compound	symmetry	case	theory	volume [Å³ per atom]
monoclinic ordered Mg0.2Zn0.8O	No. 12	uniaxial strain ∥ [001]: +2.25%	rigid-ion Morse (force field)	9.3